DFT results

Within r²SCAN, Ba3Bi2CdO9 (P-3m1) is found to have an ε_2 at 3 eV excluding the intraband (Drude) term of 1.6 and an ε_2 at 5 eV excluding the intraband (Drude) term of 2.4.
BC₃Sc₃ (Cmcm, orthorhombic) was studied in r²SCAN, where its ε_2 at 3 eV excluding the intraband (Drude) term equals 7.7 and its ε_2 at 5 eV excluding the intraband (Drude) term equals 8.5.
Within r²SCAN, FeNi₅Pt₂ (I4/mmm, tetragonal) is found to have an ε_2 at 0.5 eV excluding the intraband (Drude) term of 98, an ε_2 at 0.75 eV excluding the intraband (Drude) term of 71, an ε_2 at 1 eV excluding the intraband (Drude) term of 50, an ε_2 at 1.25 eV excluding the intraband (Drude) term of 41, an ε_2 at 1.5 eV excluding the intraband (Drude) term of 35 and an ε_2 at 2 eV excluding the intraband (Drude) term of 26.
Y2ZnGa (Fm-3m) was studied in r²SCAN, where its ε_2 at 0.5 eV excluding the intraband (Drude) term equals 7.6, its ε_2 at 0.75 eV excluding the intraband (Drude) term equals 16, its ε_2 at 1 eV excluding the intraband (Drude) term equals 12, its ε_2 at 1.25 eV excluding the intraband (Drude) term equals 25, its ε_2 at 1.5 eV excluding the intraband (Drude) term equals 32 and its ε_2 at 2 eV excluding the intraband (Drude) term equals 25.